cubic Cd4SeS3 in P-43m was studied in PET-OMAD-S+D3(BJ) (machine-learned potential), where its bulk modulus K equals 63 GPa.

monoclinic AlIn2GaAs3P in Cm was studied in DFT-r2SCAN, where its enthalpy of mixing ΔH_mix from the P-42m end members AlIn2GaAs4 and AlIn2GaP4 equals 4.780 meV atom⁻¹.

A neutral vacant Nb site (site 1 of 3) in monoclinic HfTa2Nb3N6 in Pm (24-atom supercell, referenced to the pure elements) was studied in DFT-PBEsol, where its energy of formation equals 1.84 eV.

Within MACE-MPA-0 (machine-learned potential), orthorhombic Fe2CoNi in Pmma is found to have a cell volume per atom of 11.5 Å³/atom.

Within DFT-PBEsol, SrTiSi2 in Pmc21 is found to have a density of states N(E) averaged over approximately E_F ± 0.4 eV of 0.809 states/eV per atom.

An isolated sheet of monoclinic Sn2S3Se in Cm (1-layer) was studied in PBE0@PBE, where its computed E_gap equals 2.50 eV.

A (100) film of NiPt (about 9 Å thick ({111} on the underlying cubic axes), with Cu for the outermost Pt) was studied in DFT-r2SCAN, where its E_vac − E_F equals 4.77 eV.

In experiments on SiO2 (phase not stated), the mean surface energy is 0.287 J/m². alpha-cristobalite silicon(IV) oxide (001) in P4_32_12 (15.5 Å thick layer) was studied in DFT-r2SCAN (remark: doubtful: it includes the strain energy of another functional's geometry), where its specific surface energy equals 2.26 J/m2.

A Bi atom occupying a Te lattice site (site 2 of 5) in trigonal Ge2InSbTe5 in P3m1 (x_Bi = 20%) was studied in DFT-PBE, where its density of states N(E) averaged over approximately E_F ± 0.4 eV equals 0.393 states/eV per atom.

Within DFT-PBEsol, rhombohedral Be2Pb2As3P in R3m is found to have a cell volume per atom of 22.5 Å³/atom.

Within MACE-MPA-0 (machine-learned potential), rhombohedral MgCdSSe (11-20) in R3m (6.2 Å thick layer) is found to have a specific surface energy of 0.41 J/m2.

cubic TiCo2Mn (110) in Fm-3m (4.0 Å thick layer) was studied in revPBE (remark: doubtful), where its density of states N(E) averaged over approximately E_F ± 0.2 eV equals 0.958 states/eV per atom, its spin polarization near the Fermi level equals -5.75 % and its maximum local spin moment equals 3.042 μ_B.